First-principles data

Formula, Symmetry, Case, Theory, Remark, Result
ZrC, Fm-3m, Zn on Zr's site, DFT (r2SCAN), -, q_Bader(Zn) 0.95 e; magnetic moment on the Zn atom 0 μB; trace of the relaxation volume tensor -1.5 Å3; minimum Zn-C distance 2.41 Å
hydroxylated wurtzite ZnO(0001) (5.6 bridging OH/nm²), -, "surface Zn atom (bonded to 4 O; 1.3 Å below the adsorbate-free surface's top heavy atom; one of 3 alike) beside reacted AlMe3 (split into C2H6Al (on O) and CH3 (on Zn)), coverage 0.92 per nm²", r2SCAN on r2SCAN+rVV10 geometries, the slab has an unscreened polarization field; other products may be lower, "ground-state partial charge on Zn from Bader analysis 1.29 e; net Bader charge of the core-ionized zinc atom, core-hole charge included 1.88 e; full span of initial-state Zn 2p3/2 XPS shifts within the set of like atoms (highest − lowest) 0.45 eV"
zinc-blende ZnS, "F-43m, cubic", "complex of a vacancy on the S sublattice and a vacancy on the S sublattice (VS–VS), charge -2, atom: Zn with 2 S at 2.41 to 2.52 Å and 2 Zn at 2.56 to 2.58 Å, 2.2 Å from the defect", DFT (r2SCAN), the vacancy's electrons may be shared out unevenly, ground-state q_Bader(Zn) 0.33 e; Bader charge difference Δq of Zn (defective minus pristine crystal) -0.61 e